When an O vacancy near the interface of amorphous Al₂O₃ on one-layer MoS₂ (at a depth of 2.1 Å in amorphous Al₂O₃ from interface 1, 3-fold coordinated by Al) is calculated with TASK (remark: one site in one model; one charge is only metastable; a nearby site is lower; a lower state of another sort isn't counted; includes a wider rearrangement of the stack; not converged with the cell's size; an unsure charge correction; a lower structure may be missing; the same calculation in HSE06 missed its lab check), the ε(+2/+1) − E_VBM (monolayer MoS₂) is 2.47 eV and the ε(+2/0) − E_VBM (monolayer MoS₂) is 2.09 eV.
When an O vacancy near the interface of amorphous HfO₂ on one-layer MoS₂ (at a depth of 5.0 Å in amorphous HfO₂ from interface 2, 3-fold coordinated by Hf) is calculated with TASK (remark: one site in one model; one charge is only metastable; the defect moves or rebonds away from this site; not converged with the cell's size; a lower structure may be missing; the same calculation in HSE06 missed its lab check), the ε(+2/+1) − E_VBM (monolayer MoS₂) is 5.81 eV and the ε(+2/0) − E_VBM (monolayer MoS₂) is 4.27 eV.